Q: What does r2SCAN+rVV10 give for Tl₂KCsI₄ in P2/m?
A: The electron effective mass is 0.47 m_e.

Q: What does r2SCAN+rVV10 give for Y₄NCl₆ in Pbam?
A: The electrons per atom (filled shells, Y 4d) is 1.7, the band centre from the Fermi level (filled shells, Y 4d) is -3.61 eV, the electrons per atom (filled shells, N 2p) is 4.1, the band centre from the Fermi level (filled shells, N 2p) is -4.15 eV, the electrons per atom (filled shells, Cl 3p) is 5.4 and the band centre from the Fermi level (filled shells, Cl 3p) is -5.79 eV.